{"formula": "scheelite-type AsLaO4", "case": "nitrogen-for-oxygen substitution (NO)", "xc": "r2SCAN with HSE06 band edges", "zero phonon line (electron capture at charge 0) [eV]": 3.50, "relaxation energy (electron capture at charge 0) [eV]": 1.29, "mean phonon energy (electron capture at charge 0) [meV]": 54, "lower bound on the Huang Rhys factor (electron capture at charge 0)": 23.7, "classical barrier to nonradiative capture (electron capture at charge 0) [eV]": 0.96, "emission peak if radiative (electron capture at charge 0) [eV]": 2.22}
{"formula": "Ag2CdSSe3Si", "sg": "Cm, no. 8", "case": "indium-for-cadmium substitution (InCd), growth conditions giving the lowest defect formation energy", "xc": "r2SCAN+rVV10 with HSE06 band edges", "formation energy with Fermi level at valence band top (charge +1) [eV]": -0.31, "formation energy with Fermi level at valence band top (charge -1) [eV]": 2.12}
{"formula": "Al4CeGe2Pt", "sg": "R-3m, no. 166", "case": "(10-14)-oriented surface, Al-terminated, with Al and Ge beneath", "xc": "r²SCAN", "work function [eV]": 3.90}
{"formula": "Al2GeSe", "sg": "I-42d, no. 122", "case": "selenium vacancy (VSe)", "xc": "r2SCAN with HSE06 band edges", "remark": "further charges may be stable", "zero phonon line (electron capture at charge +2) [eV]": 1.07, "relaxation energy (electron capture at charge +2) [eV]": 0.35, "mean phonon energy (electron capture at charge +2) [meV]": 15, "lower bound on the Huang Rhys factor (electron capture at charge +2)": 22.7, "classical barrier to nonradiative capture (electron capture at charge +2) [eV]": 0.38, "emission peak if radiative (electron capture at charge +2) [eV]": 0.73}
{"formula": "FeI2", "sg": "C2/m, no. 12", "case": "(11-1)-oriented surface, I-terminated, with Fe beneath, from the bulk band edges", "xc": "r2SCAN+U+rVV10", "electron affinity [eV]": 4.09}
{"formula": "ZrOS", "sg": "P213", "case": "N on O's site", "xc": "r2SCAN with HSE06 band edges", "zero phonon line (electron capture at charge 0) [eV]": 2.74, "relaxation energy (electron capture at charge 0) [eV]": 0.58, "mean phonon energy (electron capture at charge 0) [meV]": 39, "lower bound on the Huang Rhys factor (electron capture at charge 0)": 14.9, "classical barrier to nonradiative capture (electron capture at charge 0) [eV]": 2.03, "emission peak if radiative (electron capture at charge 0) [eV]": 2.16}
{"formula": "AlPd2Sr2", "sg": "Fdd2, no. 43", "case": "(100)-oriented surface, terminated by a half-occupied layer of Al, with Sr beneath", "xc": "r²SCAN", "work function [eV]": 2.85}
{"formula": "IrP2", "sg": "P2_1/c, no. 14", "case": "phosphorus vacancy (VP), Wyckoff 4e, fractional coordinates (0.34, 0.62, 0.13), defect formation energy minimized over allowed chemical potentials", "xc": "r2SCAN with HSE06 band edges", "remark": "further charges may be stable", "formation energy with Fermi level at valence band top (charge +2) [eV]": 2.54, "formation energy with Fermi level at valence band top (charge +1) [eV]": 2.18, "formation energy with Fermi level at valence band top (charge 0) [eV]": 2.84, "formation energy with Fermi level at valence band top (charge -1) [eV]": 3.75, "formation energy with Fermi level at valence band top (charge -2) [eV]": 5.25, "formation energy with Fermi level at valence band top (charge -3) [eV]": 7.00}
{"formula": "Janus SnSeS", "sg": "P3m1", "case": "interstitial Se", "xc": "r2SCAN+rVV10 with HSE06 band edges", "remark": "further charges may be stable", "unpaired electrons (charge +4)": 0.00, "unpaired electrons (charge +3)": 1, "unpaired electrons (charge +2)": 0.00, "unpaired electrons (charge 0)": 0.00}
{"formula": "LuO6Y3", "sg": "C2, no. 5", "case": "magnesium-for-yttrium substitution (MgY), on the 4c site with fractional coordinates (0.0, 0.28, 0.25)", "xc": "r2SCAN with HSE06 band edges", "transition level above valence band (0/-1) [eV]": 1.06, "transition level below conduction band (0/-1) [eV]": 4.54}
{"formula": "BaNb10SiO19", "sg": "P63", "case": "(0001) surface, ending in half a plane of Ba over 3 O, from the bulk band edges", "xc": "HSE", "electron affinity [eV]": 3.84}
{"formula": "Zn4P6N12S", "sg": "I-43m", "case": "interstitial S", "xc": "HSE", "transition level above valence band (+2/+1) [eV]": 0.09, "transition level below conduction band (+2/+1) [eV]": 5.73, "transition level above valence band (+1/0) [eV]": 1.31, "transition level below conduction band (+1/0) [eV]": 4.51, "transition level above valence band (0/-1) [eV]": 4.20, "transition level below conduction band (0/-1) [eV]": 1.62}
{"formula": "MAX-phase AlCCr2", "case": "(10-10)-oriented surface, terminated by Al (out of Cr2Al), with 2 Cr (out of Cr2Al), 2 C, Cr2Al, Cr2Al and 2 C beneath", "xc": "r²SCAN", "work function [eV]": 4.51}
{"formula": "baddeleyite-type NbON", "sg": "P21/c", "case": "(11-1) surface, ending in O over N, from the bulk band edges", "xc": "HSE", "ionization energy [eV]": 7.25}
{"formula": "clinosafflorite (As2Co)", "case": "tin-for-arsenic substitution (SnAs), Wyckoff 4e, fractional coordinates (0.35, 0.63, 0.13), defect formation energy minimized over allowed chemical potentials", "xc": "r2SCAN with HSE06 band edges", "formation energy with Fermi level in mid gap [eV]": 0.69}
{"formula": "C18H20N4NiO6", "sg": "P-1", "case": "(001) surface, ending in H over H, C, H, N, 2 C, CH, 2 C and N, from the bulk band edges", "xc": "r2SCAN+rVV10", "ionization energy [eV]": 3.33}
{"formula": "In", "sg": "I4/mmm", "case": "In migration by the vacancy mechanism, path: the easiest", "xc": "r2SCAN on a learned potential's paths", "migration barrier [eV]": 0.18}
{"formula": "beta-Ga2O3", "case": "calcium–gallium complex (Ca_Ga–Ga_i)", "xc": "HSE", "binding energy (positive if they attract) (Fermi level at the host's own trapped hole's level) [eV]": 0.89, "binding energy (positive if they attract) (Fermi level at mid-gap) [eV]": 1.62, "binding energy (positive if they attract) (Fermi level at the conduction band's bottom) [eV]": 0.77, "binding energy (positive if they attract) (between neutral defects) [eV]": 4.19}
{"formula": "BaGe2P2", "sg": "P4_2mc, no. 105", "case": "carbon-for-phosphorus substitution (CP)", "xc": "r2SCAN with HSE06 band edges", "transition level above valence band (0/-1) [eV]": 0.34, "transition level below conduction band (0/-1) [eV]": 0.91}
{"formula": "Al2GaN3", "sg": "Cc, no. 9", "case": "carbon-for-nitrogen substitution (CN), 4a position with (x, y, z) = (0.37, 0.41, 0.12)", "xc": "r2SCAN with HSE06 band edges", "unpaired electrons (charge +1)": 2, "unpaired electrons (charge 0)": 1, "unpaired electrons (charge -1)": 0.00}
{"formula": "TeSeO4", "sg": "Cc", "case": "(010) surface, ending in O over TeO2", "xc": "r²SCAN", "empty surface states below conduction bottom [eV]": 0.10, "tensile surface stress averaged over directions [N/m]": -0.1}
{"formula": "CaFS2Sc", "sg": "P4/nmm, no. 129", "case": "(001)-oriented surface, S-terminated, with Sc beneath", "xc": "r²SCAN", "surface energy [J/m²]": 0.52}
{"formula": "P2Sc3", "sg": "Pnma, no. 62", "case": "(100)-oriented surface, Sc-terminated, with ScP beneath", "xc": "r²SCAN", "surface energy [J/m²]": 1.39}
{"formula": "O8Sr6Zr", "sg": "Fm-3m, no. 225", "case": "zirconium self-interstitial (Zr_i)", "xc": "r2SCAN with HSE06 band edges", "unpaired electrons (charge +4)": 0.00, "unpaired electrons (charge +3)": 1, "unpaired electrons (charge +2)": 0.00, "unpaired electrons (charge 0)": 4, "unpaired electrons (charge -1)": 3, "unpaired electrons (charge -2)": 2}